Calculated properties

Compound  Symmetry  Case  Method  Result  measured
BaSrSe2O8  P-3m1, No. 164  -  DFT (r2SCAN)  calculated Eg (direct) 4.573 eV  -
NaLaIn2I6  R3  -1.5% uniaxial strain along [0001]  DFT (r2SCAN)  calculated Eg (direct) 2.858 eV  -
Ba2Bi2O5 (barium bismuth oxide)  P21/c, No. 14  at 3 GPa  hybrid DFT (HSE06)  calculated Eg (direct) 2.946 eV  -
SbOBr  P4/nmm, No. 129  ε_biax = +4.5% in the (001) plane, all other strains zero  LDA (VWN)  calculated Eg (direct) 1.674 eV  -
Ca2GeS4  P21/m, No. 11  +2.4% strain along the [001] axis, no transverse cell relaxation  hybrid DFT (HSE06)  calculated Eg (direct) 3.383 eV; strain energy Es 3.219 meV/atom; axial stress under uniaxial loading (tensile positive) 1.851 GPa  -
ordered Sr0.25Ca0.75O3  C2, No. 5  -  r2SCAN0  calculated Eg (direct) 5.756 eV; median optical excitation energy 13.76 eV  -
Pb5ZnSe6 (lead zinc selenide)  C2/m, No. 12  ε_[001] = +3%, uniaxial  HSE12  calculated Eg (direct) 1.349 eV  -
C2H2N6O4  P21/c  -  BEEF-vdW  calculated Eg (direct) 3.095 eV  -
MgSi2O5  Cmcm, No. 63  -  hybrid DFT (HSE06)  calculated Eg (direct) 6.852 eV  -
SOCl2  P21/c, No. 14  at 2 GPa  rev-vdW-DF2  calculated Eg (direct) 3.290 eV  -
ordered CdS0.5Te0.5  I-42d, No. 122  -  hybrid DFT (HSE06)  calculated Eg (direct) 1.594 eV  -
C10H6S2  P-1, No. 2  -  rVV10  calculated Eg (direct) 2.303 eV  -
C9H3Cl2NO2S  C2/c  -  HSE06+D3  calculated Eg (direct) 3.732 eV  -
ordered Ga0.8Al0.2As  I-4, No. 82  biaxial ε∥ = +1%, (001) plane  HSE06@PBE  calculated Eg (direct) 1.362 eV  Ga0.8Al0.2As (alloy, F-43m): band gap 1.76 eV (film, low temperature, -400 mV bias, photocurrent onset)
BaSrLaTaO6  Cm, No. 8  -  hybrid DFT (HSE06)  calculated Eg (direct) 5.374 eV  -
C12H14N2O2Se4  P21/c, No. 14  -  DSH+SOC  calculated Eg (direct) 2.891 eV  -